Computed values

Crystal & Symmetry & Case & Functional & Remark & Result \\
\hline
LaNi2In & P6_3/mmc, #194 & - & PET-OMat-S (machine-learned potential) & - & lowest zone-center optical phonon frequency (negative if imaginary) 54.86 cm-1 \\
W3Mo3Pt2 & P-4m2, #115 & neutral Pt vacancy defect (Vac_Pt) (next to 8 Mo and 4 W), 32-atom supercell & SCAN & - & density of states N(E) averaged over approximately E_F ± 0.4 eV 0.806 states/eV per atom \\
La4As2TeS & Imma, #74 & neutral Te vacancy defect (Vac_Te), 32-atom supercell, referenced to the pure elements & DFT (PBEsol) & - & defect formation enthalpy ΔH_f 3.83 eV \\
KInSbH & R3m & - & DFT-LDA & doubtful & directionally averaged hole effective mass (harmonic mean) 0.179 mₑ \\
Al2Te2BrI & P1, #1 & - & HSE06+D3 & - & calculated VBM–CBM gap 2.71 eV \\
AlGaSiO5 & Cmc21 & - & MACE-MPA-0 (machine-learned potential) & - & isotropic aggregate V_S 4.599 km/s; Debye temperature from elastic wave velocities 713.6 K \\
Pb5SnS3Se3 & P3m1, #156 & N substituting for S (N_S) (site 1 of 3), 1 out of 9 & HSE06 hybrid DFT & doubtful & total spin magnetic moment of the cell 0.500 μ_B; highest spin moment of any atom 0.032 μ_B \\
RuFeIr6 & P4/mmm & Ni substituting for Fe, 1 in 4 & DFT (PBEsol) & doubtful: the cells may be in different spin or electronic states, so their differences needn't come from the stated change & ΔE_sub 0.20 eV \\
CrSeI & P21/m & sheet, 2 layers & TM & doubtful & electron band mass 0.52 mₑ \\
VP4(001) & C2/m, #12 & 4.9 Å thin film & r2SCAN meta-GGA & - & electron work function 5.46 eV \\
BaAs & P-62m, #189 & - & DFT (PBEsol) & - & calculated VBM–CBM gap 0.28 eV \\
Ga6AlP6As & R3m, #160 & Si substituting for Ga (Si_Ga) (site 3 of 6), 1 out of 18 & r2SCAN meta-GGA & - & ΔE_sub 1.83 eV \\
Sn2TeSe6 & - & neutral antisite Te on the Sn sublattice (Te_Sn) in a sheet, 27-atom supercell & HISS & doubtful: the step to a band edge, which was taken from another method's bands, may not hold here & ionization potential 6.13 eV \\
VPd5(100) & Cmmm, #65 & 7.7 Å thin film & optPBE-vdW & doubtful: it includes the strain energy of another functional's geometry & E_surf 1.79 J m⁻² \\
Zn3Se2Te & P6_3mc, #186 & - & DFT (PBEsol) & - & bulk modulus 59 GPa \\
Rb2PtAs2 & Cmcm, #63 & - & r2SCAN meta-GGA & - & V/N 31.0 Å³/atom \\